First-principles data

[DFT-HSE06] alpha-Al2O3 (R-3c), Zr on Al's site next to interstitial H, charge -2, spin 1, about C3 symmetry, nucleus: Zr with 1 H at 1.78 Å and 6 O at 2.15 to 2.26 Å, part of the defect and with the most spin: Voronoi spin population of the atom = 1.209 electrons, PAW-sphere s spin population of the atom = 0.088 electrons, PAW-sphere p spin population of the atom = -0.002 electrons, atomic d spin population ρd (PAW sphere) = 0.945 electrons, f-orbital spin population in the atom's PAW sphere = 0.001 electrons
[DFT-HSE06] cubic GaP, manganese atom occupying a gallium lattice site (MnGa), charge 0, spin 2, about C3v symmetry, nucleus: Ga with 4 P at 2.36 to 2.37 Å, 3.86 Å from the atom with the most spin, mean of 3 alike: Voronoi spin population of the atom = 0.009 electrons, PAW-sphere s spin population of the atom = 0.006 electrons, PAW-sphere p spin population of the atom = 0.007 electrons, atomic d spin population ρd (PAW sphere) = -0.004 electrons